Calculated properties

When Si3W (space group Cmcm) is calculated with r²SCAN, the magnetization M is 0.00 μB/atom. We ran r²SCAN on Ba4Mo3S7 (space group Fm-3m) and found that its magnetization M is 0.00 μB/atom. We ran r2SCAN+rVV10 on ClLiMg7Te7 (space group P-4) and found that its magnetization M is 0.00 μB/atom. When LuPdSc (space group C2/m) is calculated with r²SCAN, the magnetization M is 0.00 μB/atom. We ran r²SCAN on Ag7Al7F32HTc (space group P1) (remark: the magnetic order is undecided) and found that its magnetization M is 0.04 μB/atom. We ran r²SCAN on LaFe2Al3 (space group P6/mmm) (remark: the magnetic order is undecided) and found that its magnetization M is 0.92 μB/atom. We ran r2SCAN+rVV10 on CMgN2 (space group I-42d) and found that its magnetization M is 0.00 μB/atom. When B4CoNiW4 (space group Pmmm) is calculated with r²SCAN, the magnetization M is 0.00 μB/atom. We ran r2SCAN+rVV10 on SiTe2 (space group P6_3mc) and found that its magnetization M is 0.00 μB/atom. When Cd3InLiMgS9Zn3 (space group Pm) is calculated with r2SCAN+rVV10, the magnetization M is 0.00 μB/atom. When BiS2Tl (space group P6_3/mmc) is calculated with r²SCAN, the magnetization M is 0.00 μB/atom. We ran r2SCAN+rVV10 on orthorhombic GeS2 and found that its magnetization M is 0.00 μB/atom. When BaCu2O4 (space group I41/a) is calculated with r2SCAN+U, the magnetization M is 0.00 μB/atom. We ran r²SCAN on SrCa2Cd2As2Se2 (space group R-3m) and found that its magnetization M is 0.00 μB/atom. When As2O5 (space group P41212) is calculated with r²SCAN, the magnetization M is 0.00 μB/atom. We ran r²SCAN on PbTi2Zn (space group Cmmm) and found that its magnetization M is 0.00 μB/atom.